Task: estimate the DFT-r2SCAN result for monoclinic lanthanum silver carbide (La8Ag2C) (C2/m, no. 12).
Answer: number of 5d electrons per lanthanum atom in filled states 2.2, occupied La 5d band center relative to the Fermi level -1.09 eV, number of 4f electrons per lanthanum atom in filled states 0.1, occupied La 4f band center relative to the Fermi level -0.95 eV, number of 4d electrons per silver atom in filled states 9.7 and occupied Ag 4d band center relative to the Fermi level -5.15 eV